Formula, Symmetry, Functional, Remark, ΔH_mix relative to CrAu2Pd (P4/mmm) and CrNi2Pd (P4/mmm) [meV/atom]
CrNiAuPd, Pmmm, LDA, doubtful: it includes the strain energy of another functional's geometry, 45.24